Simulation summary

DFT (r2SCAN) predicts that a (11-20)-oriented surface of rhombohedral AsCdCs4HgP [#160] has a surface energy of 0.21 J/m2. r2SCAN+rVV10 predicts that a (001)-oriented surface of monoclinic ordered Hg0.2Zn0.8Se [#4] has a surface energy of 0.44 J/m2.